Calculated properties

r²SCAN predicts that Ca3 Ir2 Si3 in #62 has a DOS(EF) of 0.54 per eV per atom. r²SCAN predicts that Ag1 Pd1 Pt2 in #123 has a DOS(EF) of 0.94 per eV per atom. r²SCAN predicts that Ag4 Y1 Zn2 in #139 has a DOS(EF) of 0.48 per eV per atom. r²SCAN gives Ag3 Sc1 Y4 in #47 a DOS(EF) of 0.87 per eV per atom. r²SCAN predicts that B5 Fe12 Si1 in #71 has a DOS(EF) of 0.60 per eV per atom. r2SCAN+U gives Fe10 O27 Sr10 in #25 a DOS(EF) of 0.089 per eV per atom. r²SCAN predicts that Ca2 N4 Pu1 Ti1 in #10 has a DOS(EF) of 0.065 per eV per atom. r2SCAN+U+rVV10 gives Cl8 Co2 Rb3 in #166 a DOS(EF) of 0.57 per eV per atom.